Calculated properties

RuAl (110) covered by LaLuO3 (001); r2SCAN+rVV10 (remark: an idealized interface; this method failed its lab check); relaxed-ion inverse interface capacitance 0.4 m²/F; additional equivalent oxide thickness (EOT) including ionic relaxation 0.2 Å
Cu (100) covered by LaOCl (001); r2SCAN+rVV10 (remark: an idealized interface; this method failed its lab check); relaxed-ion inverse interface capacitance 0.0 m²/F; additional equivalent oxide thickness (EOT) including ionic relaxation 0.0 Å
ZrN (100) covered by CaF2 (110); r2SCAN+rVV10 (remark: carriers leaked into the film; an idealized interface; this method failed its lab check); relaxed-ion inverse interface capacitance -0.1 m²/F; additional equivalent oxide thickness (EOT) including ionic relaxation 0.0 Å
TiN (100) covered by AlN (10-10); r2SCAN+rVV10 (remark: an idealized interface; this method failed its lab check); relaxed-ion inverse interface capacitance -1.6 m²/F; additional equivalent oxide thickness (EOT) including ionic relaxation -0.6 Å
RuAl (110) covered by SiO2 (001) [P4_12_12]; r2SCAN+rVV10 (remark: an idealized interface; this method failed its lab check); relaxed-ion inverse interface capacitance -1.8 m²/F; additional equivalent oxide thickness (EOT) including ionic relaxation -0.6 Å
Pt (111) covered by La2SiO5 (010), which rearranged; r2SCAN+rVV10 (remark: an idealized interface; this method failed its lab check); relaxed-ion inverse interface capacitance -3.3 m²/F; additional equivalent oxide thickness (EOT) including ionic relaxation -1.1 Å
Ru (0001) covered by trigonal La2O3 (0001); r2SCAN+rVV10 (remark: an idealized interface; this method failed its lab check); relaxed-ion inverse interface capacitance 0.7 m²/F; additional equivalent oxide thickness (EOT) including ionic relaxation 0.3 Å
NiAl (111) covered by trigonal La2O3 (0001); r2SCAN+rVV10 (remark: an idealized interface; this method failed its lab check); relaxed-ion inverse interface capacitance 0.3 m²/F; additional equivalent oxide thickness (EOT) including ionic relaxation 0.1 Å